First-principles data

compound & symmetry & system & theory & remark & energy per atom referenced to the P4mm-ordered phase with 50% unlike pairs [meV/atom] \\
\hline
Sn5Ge3O8 & P4mm & P4mm order with 33% unlike pairs & SCAN & doubtful: it includes the strain energy of another functional's geometry & 4.017 \\